First-principles data

When Fe_Al in CuAu-ordered GaAlAs2 (alloy with an ordered atomic arrangement) is calculated with HSE06 (remark: this method missed its lab check on levels), the zero-phonon line for electron capture in charge state 0 is 1.27 eV.

We ran HSE06 on r2SCAN geometries on an O atom (bonded to 2 Ga and 1 Zn; 2.84 Å from the defect) at interstitial H (charge -1; as H on metal; nearest metals Zn at 1.6 Å, In at 2.2 Å, Zn at 2.6 Å, Ga at 2.7 Å and Ga at 3.1 Å) in amorphous indium gallium zinc oxide with an atomic ratio of In:Ga:Zn = 1:3:6 (remark: such values missed their lab check; a learned potential made the glass; usually not the lowest form at this charge; includes a lasting rearrangement of the glass) and found that its ¹⁷O C_Q is 5.78 MHz.

We ran r2SCAN+rVV10 on a shorted capacitor of wurtzite AlN (0001) between Ti-ended TiN(111) electrodes (8 cation planes thick, rock-salt TiN strained to fit the film, abrupt single-domain model, with 1/3 N removed for each outermost cation at its top interface) (remark: not checked against measurements) and found that its areal energy difference ΔE/A (polarised up minus polarised down) is 0.12 J/m2 and its top-electrode bias that makes the up and down polarization states degenerate, to first order is -0.04 V.

When one impact of a neutral 5 eV H atom on initially clean buckled-dimer Si(100)-p(2×2) with 13.5 F atoms added per nm² (perpendicular incidence, aimed 0.1 Å off the highest Si atom, path 1.30 Å from F (0.8 Å above the top) and 1.50 Å from F (0.6 Å above the top), substrate at 0 K, depths from the host's highest atom, positive downward, negative above) is calculated with r2SCAN molecular dynamics (remark: one trajectory, not a mean), the projectile kinetic energy at 0.3 fs is 5.02 eV, the projectile kinetic energy at 2.3 fs is 4.99 eV, the projectile kinetic energy at 4.4 fs is 4.72 eV, the projectile kinetic energy at 6.8 fs is 3.28 eV, the projectile kinetic energy at 8.9 fs is 0.66 eV and the projectile kinetic energy at 10.5 fs is 3.69 eV.

We ran r2SCAN on an In atom (bonded to 6 O; 3.98 Å from the defect) at interstitial H (charge -1; as H on metal; nearest metals Ga at 1.6 Å, Zn at 1.8 Å, In at 2.5 Å, Zn at 2.7 Å and Ga at 3.1 Å) in amorphous indium gallium zinc oxide with an atomic ratio of In:Ga:Zn = 4:1:1 (remark: not checked against measurements; a learned potential made the glass; usually not the lowest form at this charge; includes a lasting rearrangement of the glass; without the cell's charged background, about 0.2 eV higher per unit of positive charge; with the core hole its sign may differ) and found that its ΔE_B(In 1s, initial state) with respect to the pristine-film In average is -0.62 eV and its initial-state contribution to the In 1s binding energy shift, referenced to the same atom with no defect present is -0.03 eV.

We ran r2SCAN on a Ga atom (bonded to 4 O; 3.94 Å from the defect) at interstitial H (charge -1; as a hydroxyl; nearest metals Zn at 2.3 Å, Zn at 2.5 Å, Zn at 2.5 Å, Zn at 2.6 Å and Zn at 2.9 Å) in amorphous indium gallium zinc oxide with an atomic ratio of In:Ga:Zn = 1:1:4 (remark: not checked against measurements; a learned potential made the glass; metals trap two of the electrons, and in HSE06 such forms are almost never as stable as charge +1; includes a lasting rearrangement of the glass; without the cell's charged background, about 0.2 eV higher per unit of positive charge; with the core hole its sign may differ) and found that its ΔE_B(Ga 1s, initial state) with respect to the pristine-film Ga average is -0.08 eV and its initial-state contribution to the Ga 1s binding energy shift, referenced to the same atom with no defect present is 0.05 eV.

We ran HSE06 on C on O's site next to C on O's site in alpha-Al2O3 (R-3c) (in its lowest form at each charge) (remark: not checked against measurements) and found that its relaxation volume at charge +1, Fermi level at the top of the valence band is 10.0 Å3 and its relaxation volume of the defect with charge +1, electron chemical potential at the CBM is 18.2 Å3.

We ran PBEsol on the band of the symmetric N-C stretch of CH3 bonded to N (3 modes per cell) at the reacting site after the step N-H* + Hf(NMe2)4 → N-Hf(NMe2)3* + HNMe2 on AlN(10-10) fully covered with Al–NH2 and N–H groups (one adsorbate per top-layer Al or N) (cell area 0.9 nm²) (remark: not checked against measurements; the product may have lower forms; rough, from few k-points) and found that its infrared intensity per cell, sum of the two in-plane polarizations is 440 km/mol.